{"compound": "C8H6Te2", "space_group": "P21/c, No. 14", "system": "at 1.5 GPa", "method": "HSE06+D3", "cell volume per atom [Å^3/atom]": 12.4}
{"compound": "C4H12Br4FeAs", "space_group": "F-43m, No. 216", "system": "at 3 GPa", "method": "HSE06+D3", "calculated E_g [eV]": 2.84}
{"compound": "Cu2SrO2", "space_group": "I41/amd, No. 141", "system": "-2% biaxial strain in the (100) plane", "method": "PBEsol", "cell volume per atom [Å^3/atom]": 14.1}
{"compound": "CdMg2S2Te", "space_group": "Cmc21, No. 36", "method": "CAM-B3LYP", "calculated E_g [eV]": 5.74}